First-principles data

gaseous SiHBr, name: bromosilylene / ωB97X-D3(BJ) / zero-point energy 0.205 eV
gaseous MoO2Cl2(AsH3), name: (arsine)dichlorodioxomolybdenum / ωB97X-D3(BJ) / zero-point energy 0.939 eV
gaseous SF3Br⁺, doublet, cation of: bromotrifluorosulfur / ωB97X-D3(BJ) / zero-point energy 0.282 eV / lowest harmonic wavenumber 90 cm-1 / highest harmonic wavenumber 987 cm-1
gaseous YCl3(NHMe2)⁻, doublet, anion of: trichloro(dimethylamine)yttrium / ωB97X-D3(BJ) / zero-point energy 2.672 eV
gaseous Zn(O2CH)⁻, singlet, rearranged, anion of: (formato)zinc / ωB97X-D3(BJ) / zero-point energy 0.589 eV / lowest harmonic wavenumber 58 cm-1 / highest harmonic wavenumber 2799 cm-1
gaseous Ru(EtCp)(CO)2⁻, singlet, anion of: dicarbonyl(ethylcyclopentadienyl)ruthenium / ωB97X-D3(BJ) / zero-point energy 4.279 eV
gaseous Y(NH2)2⁺, singlet, cation of: diamidoyttrium / ωB97X-D3(BJ) / zero-point energy 1.339 eV / lowest harmonic wavenumber 136 cm-1 / highest harmonic wavenumber 3596 cm-1
gaseous PO⁻, triplet, anion of: phosphorus monoxide / ωB97X-D3(BJ) / zero-point energy 0.067 eV / harmonic wavenumber 1083 cm-1
gaseous PH2(NHMe), name: (methylamino)phosphine / ωB97X-D3(BJ) / zero-point energy 1.989 eV
gaseous Co(CO)2(NO)(PH3), name: dicarbonyl(nitrosyl)(phosphine)cobalt / ωB97X-D3(BJ) / zero-point energy 1.409 eV
gaseous WF2⁺, quartet, cation of: tungsten difluoride / ωB97X-D3(BJ) / zero-point energy 0.106 eV
gaseous LaH, name: lanthanum monohydride / ωB97X-D3(BJ) / zero-point energy 0.088 eV / harmonic wavenumber 1419 cm-1
gaseous SH(OEt)⁻, doublet, anion of: ethoxohydridosulfur / ωB97X-D3(BJ) / zero-point energy 2.050 eV
gaseous SnCl2(OMe)⁻, singlet, anion of: dichloro(methoxo)tin / ωB97X-D3(BJ) / zero-point energy 1.174 eV / lowest harmonic wavenumber 58 cm-1 / highest harmonic wavenumber 3045 cm-1
gaseous BCl(NH2)⁻, singlet, anion of: amidochloroboron / ωB97X-D3(BJ) / zero-point energy 0.784 eV / lowest harmonic wavenumber 350 cm-1 / highest harmonic wavenumber 3706 cm-1
gaseous As(OMe)2, name: dimethoxoarsenic / ωB97X-D3(BJ) / zero-point energy 2.291 eV